r2SCAN+rVV10 gives the ligand transfer Cl* + HBr → Br* + HCl, which hands Br to a top Mg atom (originally bonded to 5 Cl) on MgCl2(10-14) (surface unit cell of 1.56 nm²) a length of the new Br-Mg bond in the product of 2.54 Å.